* orthorhombic HfZr5Si3 (space group #38): DFT-r2SCAN speed of sound (shear waves, polycrystal) 3.451 km/s, Debye temperature Θ_D from the average sound velocity 422.6 K
* tetragonal PtGaSi (space group #129), neutral platinum antisite on the silicon site, 24 atoms per supercell: r2SCAN+rVV10+SOC density of states within about 0.4 eV of the Fermi energy 0.350 states/eV per atom
* tetragonal BaAlSiF (space group #129), (100) surface, 12.6 Å slab: SCAN+rVV10 electron affinity χ 3.3 eV
* triclinic Co2Se2BrCl (space group #2): DFT (LDA) hole effective mass m_h* harmonically averaged over directions 1.832 m0
* LaNi4Si2 (space group I4/mcm), (101) surface, 5.1 Å film: DFT-HSE06 computed band gap E_g 0.0 eV
* Hf2Ru6C (space group Fm-3m), B substituting for C, 1 in 4: DFT-PBEsol density of states within about 0.4 eV of the Fermi energy 1.036 states/eV per atom
* zinc metasilicate ilmenite, tantalum substituting for zinc, site fraction 1/8: DFT-PBEsol net magnetic moment of the simulation cell (spin only) 2.926 μ_B, highest spin magnetic moment among all atomic sites 1.124 μ_B
* rhombohedral CdHg3Se2Te2 (space group #160), (11-20) surface, 8.9 Å slab: HSE12 computed E_g (direct) 1.696 eV
* trigonal CoAuIn3 (space group #156), (11-20) surface, 6.7 Å slab: DFT-PBEsol density of states within about 0.2 eV of the Fermi energy 0.640 states/eV per atom
* Ca4GaP (space group P4/mmm): DFT-r2SCAN length of lattice vector a 5.040 Å, unit-cell parameter c 7.031 Å
* triclinic iridium ditelluride (space group #2), (100) surface, 9.1 Å slab: DFT-r2SCAN density of states within about 0.2 eV of the Fermi energy 0.395 states/eV per atom
* monoclinic InGa3P2Sb2 (space group #5): DFT-r2SCAN incompressibility 64 GPa
* monoclinic ordered Hf0.5Ti0.5S2 (space group #4), (100) surface, 17.4 Å slab: DFT-r2SCAN electron affinity χ 5.6 eV
* triclinic InNH5OF4 (space group #2), neutral vacancy on the hydrogen sublattice (site 3 of 5), 24-atom supercell, referenced to the pure elements: DFT-PBEsol formation energy 3.1 eV
* tetragonal WPt4Cu3 (space group #139), (100) surface, 7.8 Å slab: DFT (LDA) work function φ 5.2 eV
* rhombohedral Ba2PtGa (space group #160), (11-20) surface, 4.5 Å slab: DFT-r2SCAN surface formation energy 0.5 J m-2
* monoclinic NiPd3Ti4 (space group #8): DFT-PBEsol mean bond length at the Ni site for 11-fold coordination 2.707 Å, mean bond length at the Pd site for 11-fold coordination 2.720 Å
* orthorhombic BeZnTe2 (space group #26), (010) surface, 21.4 Å slab: WC electron affinity χ 3.4 eV
* orthorhombic Pd4Ni2Ge2Si (space group #38): DFT-r2SCAN V/N 14 Å3/atom
* tetragonal Mg4GaSn (space group #123), (101) surface, 3.8 Å slab: HISS density of states within about 0.2 eV of the Fermi energy 0.488 states/eV per atom
* tetragonal Au5Cu (space group #123), (110) surface, 6.1 Å slab: AM05 work function φ 5.0 eV
* monoclinic Sb6S2Se2Te5 (space group #12), two-dimensional structure, layer number N = 1: rVV10 computed band gap E_g 0.6 eV
* InGa2AlP2As2 (space group Fmm2): DFT-PBEsol speed of sound (shear waves, polycrystal) 3.005 km/s, Debye temperature Θ_D from the average sound velocity 351.5 K
* tetragonal Zr3Pd2In (space group #123): r2SCAN+SOC density of states within about 0.4 eV of the Fermi energy 0.860 states/eV per atom